First-principles data

In₂GeS (space group R3m); LDA; crystal density: 5.149 g/cm3; average distance from each atom to its closest neighbor: 2.570 Å; a-axis length: 4.301 Å; lattice parameter c: 20.19 Å; mean Ge-site bond distance (CN = 4): 2.551 Å
Ir₄CdAlB₄ (space group C2/m); PBEsol; crystal density: 13.53 g/cm3; average distance from each atom to its closest neighbor: 2.240 Å; a-axis length: 12.96 Å; unit cell dimension b: 2.920 Å; lattice parameter c: 6.367 Å; lattice angle β of the conventional cell: 104.2 degrees
CsKWF₆ (space group P4₂/mmc); LDA; crystal density: 5.292 g/cm3; average distance from each atom to its closest neighbor: 2.172 Å; a-axis length: 6.099 Å; lattice parameter c: 7.927 Å
CsCl-type LiAu (space group Pm3̄m); PBE; crystal density: 11.15 g/cm3; average distance from each atom to its closest neighbor: 2.701 Å; a-axis length: 3.119 Å; mean Li-site bond distance (CN = 8): 2.701 Å
InN (space group F4̄3m), -4.5% (001) biaxial strain; PBE; crystal density: 6.904 g/cm3; average distance from each atom to its closest neighbor: 2.164 Å; shortest N nearest-neighbour distance: 2.164 Å; first-shell N bond distance (max.): 2.164 Å; strain perpendicular to the (001) plane: 5.409 % [measured: unstrained InN (cubic, F-43m): density = 6.97 g/cm³ (X-ray)]
TiSi₂C₂Sn (space group Imm2); PBEsol; crystal density: 4.638 g/cm3; average distance from each atom to its closest neighbor: 2.048 Å; a-axis length: 3.045 Å; unit cell dimension b: 3.105 Å; lattice parameter c: 18.69 Å; mean Ti-site bond distance (CN = 2): 2.666 Å
antifluorite Li₂Se; r2SCAN; crystal density: 2.892 g/cm3; average distance from each atom to its closest neighbor: 2.587 Å; a-axis length: 5.974 Å; mean Li-site bond distance (CN = 4): 2.587 Å [measured: density = 2.91 g/cm³, a = 6.01 Å (cF12)]
rock salt ScN (space group Fm3̄m); PBEsol; crystal density: 4.396 g/cm3; average distance from each atom to its closest neighbor: 2.233 Å; a-axis length: 4.466 Å; mean Sc-site bond distance (CN = 6): 2.233 Å [measured: density = 4.21 g/cm³ (cubic, theoretical (fully dense) density), a = 4.505 Å (NaCl type)]
Sr₂GaTaO₆ (space group P4/mcc); PBEsol; crystal density: 7.069 g/cm3; average distance from each atom to its closest neighbor: 2.098 Å; a-axis length: 5.542 Å; lattice parameter c: 7.985 Å
CSi₅ (space group Imm2); PBEsol; crystal density: 2.594 g/cm3; average distance from each atom to its closest neighbor: 2.061 Å; a-axis length: 3.542 Å; unit cell dimension b: 10.82 Å; lattice parameter c: 5.093 Å; mean C-site bond distance (CN = 4): 1.967 Å
MgNb₂O₆ (space group P2₁2₁2); PBEsol; crystal density: 5.019 g/cm3; average distance from each atom to its closest neighbor: 1.916 Å; a-axis length: 5.058 Å; unit cell dimension b: 14.08 Å; lattice parameter c: 5.687 Å [measured: MgNb2O6 (columbite, Pbcn): density = 5.04 g/cm³]
In₆AlN₅As₂ (space group R3m); PBEsol; crystal density: 6.260 g/cm3; average distance from each atom to its closest neighbor: 2.205 Å; a-axis length: 3.607 Å; lattice parameter c: 66.08 Å; mean N-site bond distance (CN = 4): 2.174 Å